the dissociation of SiCl2N(CH3)2* into SiClN(CH3)2* and Cl* on the Si-terminated TiSi(210) surface (lattice parameters b < c < a) was studied in harmonic transition-state theory on r2SCAN+rVV10//rev-vdW-DF2 (remark: the same calculation in rev-vdW-DF2 missed its lab check on barriers), where its log10 k_fwd (s⁻¹) at 200 °C equals 12.1, its log10 k_fwd (s⁻¹) at 300 °C equals 12.2, its log10 k_fwd (s⁻¹) at 400 °C equals 12.3 and its log10 of the site-normalized backward rate constant in s⁻¹ at unit coverages, 300 °C equals 10.1. the reaction Mo(CH2CHCH2)Cp(CO)2* + O* → MoCp(CO)2* + CH2CH(CH2)O* on Mo(321) was studied in harmonic transition-state theory on RPBE//rev-vdW-DF2 (remark: the barrier may be far too high, as the path may not begin at the reactant's lowest pose; only an estimate, as no saddle converged), where its log10(kf/s⁻¹) at 200 °C, per site at unit coverages equals -15.2, its log10(kf/s⁻¹) at 300 °C, per site at unit coverages equals -10.2, its log10(kf/s⁻¹) at 400 °C, per site at unit coverages equals -6.6 and its log10 of the site-normalized backward rate constant in s⁻¹ at unit coverages, 300 °C equals -9.1. Within harmonic transition-state theory on RPBE//rev-vdW-DF2, splitting of CCHCHCCCH2CH2CO* into co-products CH2CH2CCCHCHC* and CO* on the (211) face of iridium is found to have a log10 k_fwd (s⁻¹) at 200 °C of 7.9, a log10 k_fwd (s⁻¹) at 300 °C of 8.9, a log10 k_fwd (s⁻¹) at 400 °C of 9.7 and a log10 of the site-normalized backward rate constant in s⁻¹ at unit coverages, 300 °C of 4.9. the reaction Al(iPr-amd)I2* → Al(iPr-amd)I* + I* on Al-terminated θ-CuAl2(001) (iPr-amd: N,N'-diisopropylacetamidinate) was studied in harmonic transition-state theory on optB88-vdW//rev-vdW-DF2 (remark: the same calculation in rev-vdW-DF2 missed its lab check on barriers), where its log10 k_fwd (s⁻¹) at 200 °C equals 11.7, its log10 k_fwd (s⁻¹) at 300 °C equals 11.8, its log10 k_fwd (s⁻¹) at 400 °C equals 11.9, its log10 of the site-normalized backward rate constant in s⁻¹ at unit coverages, 300 °C equals 7.5 and its log10 of the reactive sticking coefficient at 300 °C equals 0.0. Within harmonic transition-state theory on rev-vdW-DF2, the reaction HiPr-amd* → iPr-amd* + H* on Co/Si-terminated CoSi2(110) (HiPr-amd: N,N'-diisopropylacetamidine, iPr-amd: N,N'-diisopropylacetamidinate) (remark: this method missed its lab check on barriers) is found to have a log10 k_fwd (s⁻¹) at 200 °C of 6.8, a log10 k_fwd (s⁻¹) at 300 °C of 8.0, a log10 k_fwd (s⁻¹) at 400 °C of 8.9, a log10 of the site-normalized backward rate constant in s⁻¹ at unit coverages, 300 °C of 5.4 and a log10 of the reactive sticking coefficient at 300 °C of 0.0. the surface dissociation step CH2* + * → CH* + H* on Co/Si-terminated CoSi(100) was studied in harmonic transition-state theory on RPBE//rev-vdW-DF2, where its log10 k_fwd (s⁻¹) at 200 °C equals 5.8, its log10 k_fwd (s⁻¹) at 300 °C equals 7.1, its log10 k_fwd (s⁻¹) at 400 °C equals 8.0 and its log10 of the site-normalized backward rate constant in s⁻¹ at unit coverages, 300 °C equals 9.8. the reaction SiHN(C(CH3)(NCH3))(CH3)* → SiN(C(CH3)(NCH3))(CH3)* + H* on Si-terminated NiSi2(111) was studied in harmonic transition-state theory on RPBE//rev-vdW-DF2, where its log10 k_fwd (s⁻¹) at 200 °C equals 11.0, its log10 k_fwd (s⁻¹) at 300 °C equals 11.3, its log10 k_fwd (s⁻¹) at 400 °C equals 11.6 and its log10 of the site-normalized backward rate constant in s⁻¹ at unit coverages, 300 °C equals 9.9. Within harmonic transition-state theory on optB88-vdW//rev-vdW-DF2, removal of the CH3C(O)CHC(CH2)O ligand from adsorbed Co(CH3C(O)CHC(CH2)O) on Co(0001) to form Co* + CH3C(O)CHC(CH2)O* (remark: the same calculation in rev-vdW-DF2 missed its lab check on barriers) is found to have a log10 k_fwd (s⁻¹) at 200 °C of 5.5, a log10 k_fwd (s⁻¹) at 300 °C of 6.7, a log10 k_fwd (s⁻¹) at 400 °C of 7.5 and a log10 of the site-normalized backward rate constant in s⁻¹ at unit coverages, 300 °C of 9.9. Within harmonic transition-state theory on RPBE//rev-vdW-DF2, the reaction MoHCp2* → MoH(Cp)* + (Cp)* on Si-terminated hexagonal MoSi2(10-11) (remark: the surface itself rearranges; a stray imaginary mode, so a lower structure may lie near; no saddle was found on the path) is found to have a log10 k_fwd (s⁻¹) at 200 °C of 13.0, a log10 k_fwd (s⁻¹) at 300 °C of 13.1 and a log10 k_fwd (s⁻¹) at 400 °C of 13.1. SiCl3N(CH3)2* → SiCl2N(CH3)2* + Cl* on the Si/Ti-terminated C54-TiSi2(131) surface (lattice parameters a < b < c) was studied in harmonic transition-state theory on optB88-vdW//rev-vdW-DF2 (remark: the same calculation in rev-vdW-DF2 missed its lab check on barriers), where its log10 k_fwd (s⁻¹) at 200 °C equals 10.7, its log10 k_fwd (s⁻¹) at 300 °C equals 11.0, its log10 k_fwd (s⁻¹) at 400 °C equals 11.2, its log10 of the site-normalized backward rate constant in s⁻¹ at unit coverages, 300 °C equals -8.5 and its log10 of the reactive sticking coefficient at 300 °C equals 0.0. adsorbed NH3 + adsorbed I → adsorbed NH2 + adsorbed HI on Ru/Si-terminated CsCl-type RuSi(110) was studied in harmonic transition-state theory on r2SCAN+rVV10//rev-vdW-DF2 (remark: the same calculation in rev-vdW-DF2 missed its lab check on barriers), where its log10(kf/s⁻¹) at 200 °C, per site at unit coverages equals -7.3, its log10(kf/s⁻¹) at 300 °C, per site at unit coverages equals -4.0, its log10(kf/s⁻¹) at 400 °C, per site at unit coverages equals -1.6 and its log10 of the site-normalized backward rate constant in s⁻¹ at unit coverages, 300 °C equals 11.3. Within harmonic transition-state theory on RPBE//rev-vdW-DF2, the reaction N2H4* → NH2NH* + H* on Ru(0001) precovered with 1.9 (EtCp) per nm² (1.59 nm² cell) (remark: the reactant is unbound in this method, so this means little) is found to have a log10 k_fwd (s⁻¹) at 200 °C of 5.0, a log10 k_fwd (s⁻¹) at 300 °C of 6.5 and a log10 k_fwd (s⁻¹) at 400 °C of 7.5. the elementary step SiI3CH2CHCH2* → CH2CHCH2* + SiI3* on Si-terminated PtSi(011) (b < a < c setting) was studied in harmonic transition-state theory on RPBE//rev-vdW-DF2 (remark: a much lower path may exist; only an estimate, as no saddle converged), where its log10 k_fwd (s⁻¹) at 200 °C equals 0.0, its log10 k_fwd (s⁻¹) at 300 °C equals 2.5, its log10 k_fwd (s⁻¹) at 400 °C equals 4.3 and its log10 of the reactive sticking coefficient at 300 °C equals -13.2. Within harmonic transition-state theory on rev-vdW-DF2, the reaction cyclo[CH2CHCHCHCHCH]* → C6H6* + H* on Mo/N-terminated β-Mo2N(001) (remark: this method missed its lab check on barriers) is found to have a log10 k_fwd (s⁻¹) at 200 °C of 11.7, a log10 k_fwd (s⁻¹) at 300 °C of 11.9, a log10 k_fwd (s⁻¹) at 400 °C of 12.1 and a log10 of the site-normalized backward rate constant in s⁻¹ at unit coverages, 300 °C of 4.2. Within harmonic transition-state theory on optB88-vdW//rev-vdW-DF2, the reaction RhCp(CO)2* → Rh(cyclo[CCHCHCHCH])(CO)2* + H* on Rh(111) precovered with 5.7 CO per nm² (1.57 nm² of surface per periodic cell) (remark: the same calculation in rev-vdW-DF2 missed its lab check on clean surfaces' barriers; the barrier may be too high, as the path starts above the reactants' lowest state) is found to have a log10 k_fwd (s⁻¹) at 200 °C of 3.9, a log10 k_fwd (s⁻¹) at 300 °C of 5.4, a log10 k_fwd (s⁻¹) at 400 °C of 6.5, a log10 of the site-normalized backward rate constant in s⁻¹ at unit coverages, 300 °C of 2.2 and a log10 of the reactive sticking probability at 300 °C, assuming no blocking by the layer of 0.0. Within harmonic transition-state theory on r2SCAN+rVV10//rev-vdW-DF2, the surface reaction SiF3N(CH3)2_ads → N(CH3)2_ads + SiF3_ads at the Ni/Si-terminated (111) surface of NiSi (remark: the same calculation in rev-vdW-DF2 missed its lab check on barriers) is found to have a log10 k_fwd (s⁻¹) at 200 °C of 9.8, a log10 k_fwd (s⁻¹) at 300 °C of 10.2, a log10 k_fwd (s⁻¹) at 400 °C of 10.4, a log10 of the site-normalized backward rate constant in s⁻¹ at unit coverages, 300 °C of 1.8 and a log10 of the reactive sticking coefficient at 300 °C of -0.8. the surface dissociation step CH3CHCHC* + * → CH2CHCHC* + H* on Al/Ni-terminated NiAl(110) was studied in harmonic transition-state theory on RPBE//rev-vdW-DF2, where its log10 k_fwd (s⁻¹) at 200 °C equals 4.5, its log10 k_fwd (s⁻¹) at 300 °C equals 6.0, its log10 k_fwd (s⁻¹) at 400 °C equals 7.1 and its log10 of the site-normalized backward rate constant in s⁻¹ at unit coverages, 300 °C equals 6.7. the surface dissociation step CH3NH* + * → CH3N* + H* on Si/Ti-terminated Ti5Si3(0001) was studied in harmonic transition-state theory on RPBE//rev-vdW-DF2 (remark: its magnetic state may differ from rev-vdW-DF2's; the program warned about an electronic state), where its log10 k_fwd (s⁻¹) at 200 °C equals 9.9, its log10 k_fwd (s⁻¹) at 300 °C equals 10.5 and its log10 k_fwd (s⁻¹) at 400 °C equals 10.9. the surface dissociation step NH2NH* + * → NH2N* + H* on N/Ti-terminated TiN(100) was studied in harmonic transition-state theory on optB88-vdW//rev-vdW-DF2 (remark: the same calculation in rev-vdW-DF2 missed its lab check on barriers), where its log10 k_fwd (s⁻¹) at 200 °C equals -3.0, its log10 k_fwd (s⁻¹) at 300 °C equals -0.3, its log10 k_fwd (s⁻¹) at 400 °C equals 1.5 and its log10 of the site-normalized backward rate constant in s⁻¹ at unit coverages, 300 °C equals 7.9. Within harmonic transition-state theory on rev-vdW-DF2, the surface step CH2CCH* + O* → CH2CC* + OH* on the (111) face of copper (remark: this method missed its lab check on barriers) is found to have a log10(kf/s⁻¹) at 200 °C, per site at unit coverages of 5.7, a log10(kf/s⁻¹) at 300 °C, per site at unit coverages of 7.0, a log10(kf/s⁻¹) at 400 °C, per site at unit coverages of 7.9 and a log10 of the site-normalized backward rate constant in s⁻¹ at unit coverages, 300 °C of 5.6. Within harmonic transition-state theory on RPBE//rev-vdW-DF2, the surface dissociation step AlH(CH3)F* + * → AlH(CH3)* + F* on Al/Rh-terminated RhAl(110) (remark: the saddle has no imaginary mode on a rigid slab) is found to have a log10 k_fwd (s⁻¹) at 200 °C of 2.3, a log10 k_fwd (s⁻¹) at 300 °C of 4.2, a log10 k_fwd (s⁻¹) at 400 °C of 5.5 and a log10 of the reactive sticking coefficient at 300 °C of 0.0. the reaction Ti(CH3CH(CH3)O)2* + H* → Ti(CH3CH(CH3)O)* + CH3CH(CH3)OH* on Al-terminated γ-TiAl(110) was studied in harmonic transition-state theory on rev-vdW-DF2 (remark: this method missed its lab check on barriers; the saddle is only one stage's, and another may be higher; DFT didn't follow the whole path), where its log10(kf/s⁻¹) at 200 °C, per site at unit coverages equals -12.9, its log10(kf/s⁻¹) at 300 °C, per site at unit coverages equals -8.2, its log10(kf/s⁻¹) at 400 °C, per site at unit coverages equals -5.0 and its log10 of the site-normalized backward rate constant in s⁻¹ at unit coverages, 300 °C equals 9.7. Within harmonic transition-state theory on optB88-vdW//rev-vdW-DF2, splitting of CH2C(O)O* into co-products CH2* and CO2* on the (111) face of nickel (remark: the same calculation in rev-vdW-DF2 missed its lab check on barriers) is found to have a log10 k_fwd (s⁻¹) at 200 °C of 6.7, a log10 k_fwd (s⁻¹) at 300 °C of 7.9, a log10 k_fwd (s⁻¹) at 400 °C of 8.8 and a log10 of the site-normalized backward rate constant in s⁻¹ at unit coverages, 300 °C of 5.3. the surface reaction Ta(NH2)Cl4* → TaCl4* + NH2* on the N termination of ε-phase TaN(10-11) was studied in harmonic transition-state theory on rev-vdW-DF2 (remark: this method missed its lab check on barriers; a bond is so stretched that an adsorbate may be little more than its pieces), where its log10 k_fwd (s⁻¹) at 200 °C equals 10.4, its log10 k_fwd (s⁻¹) at 300 °C equals 10.9 and its log10 k_fwd (s⁻¹) at 400 °C equals 11.2.